Simulation summary

Calculations on the etch step (*O)3Si(CH3) + H2O(g) → (*O)2Si(CH3)(OH) + *OH (H2O breaking the Si-O back bond) on α-cristobalite SiO2(101) surface with 4.9 single silanols/nm² (lateral cell size: 1.63 nm²) with HSE06-D3(BJ)//r²SCAN+rVV10 with a CCSD(T) cluster correction (remark: r2SCAN+rVV10 missed its lab check on barriers) yield an energy barrier from the adsorbed reactants to the transition state of 2.23 eV, a transition-state energy relative to the separated reactants of 1.68 eV and a ΔE‡_rev of 1.61 eV.
With ωB97M-V//r²SCAN+rVV10, we obtain for the etch step (*Si)GeHF2 → *SiF + GeHF(g) (GeHF leaving) on Si(111) capped by a monolayer of H, one on each topmost Si (in-plane supercell area: 1.15 nm2) (remark: r2SCAN+rVV10 missed its lab check on barriers) a barrier height of 1.32 eV.